DFT results

Cd2 Ge1 N4 Si1 (#82) (1/1 SL) was studied in RPA@r2SCAN, where its formation energy equals -0.36 eV atom⁻¹.
Within vdW-DF-C09, the La-Cu-Au compound LaCuAu2 (#63) is found to have a density of states within about 0.4 eV of the Fermi energy of 0.488 states/eV per atom.